Calculated properties

rhombohedral NbLiO3 (R3c, No. 161), F at the O position (FO) | DD-RSH-CAM | minimum F–Li interatomic distance in charge state +1 2.10 Å | displacement of F from the lattice site in charge state +1 0.06 Å | minimum F–Li interatomic distance in charge state 0 2.01 Å | displacement of F from the lattice site in charge state 0 0.16 Å